Simulation summary

substitutional Be on the Ti site in amorphous Ti47N33O20, site average by PBEsol on r2SCAN geometries (remark: not checked against measurements; a learned potential made the glass; some hops differ from the host atom's; only 2 sites gave a value; sites were chosen for an easy hop of the host's atom) => binding energy to a neighbouring Ti vacancy (positive if they attract) 0.06 eV, activation energy of the vacancy hop relative to Ti's own (barrier difference less binding) -0.86 eV
substitutional Sn on the Ti site in amorphous Ti35Al15N50, site average by r²SCAN (remark: not checked against measurements; a learned potential made the glass; some hops don't start from their lowest state; some hops differ from the host atom's; only 1 site gave a value; sites were chosen for an easy hop of the host's atom) => binding energy to a neighbouring Ti vacancy (positive if they attract) 0.86 eV, activation energy of the vacancy hop relative to Ti's own (barrier difference less binding) -0.92 eV
substitutional Sb on the Ti site in amorphous TiN, site average by RPBE on r2SCAN geometries (remark: not checked against measurements; a learned potential made the glass; only 1 site gave a value; sites were chosen for an easy hop of the host's atom) => binding energy to a neighbouring Ti vacancy (positive if they attract) 0.76 eV, activation energy of the vacancy hop relative to Ti's own (barrier difference less binding) -1.30 eV
K on Ti's site in amorphous TiN, mean over sites by PBEsol on r2SCAN geometries (remark: not checked against measurements; a learned potential made the glass; some hops differ from the host atom's; only 2 sites gave a value; sites were chosen for an easy hop of the host's atom) => binding energy to a neighbouring Ti vacancy (positive if they attract) 0.07 eV, activation energy of the vacancy hop relative to Ti's own (barrier difference less binding) -0.15 eV
substitutional Au on the Ti site in amorphous Ti42C17N41, site average by PBEsol on r2SCAN geometries (remark: not checked against measurements; a learned potential made the glass; some hops differ from the host atom's; some hops don't start from their lowest state; only 2 sites gave a value; sites were chosen for an easy hop of the host's atom) => binding energy to a neighbouring Ti vacancy (positive if they attract) 0.03 eV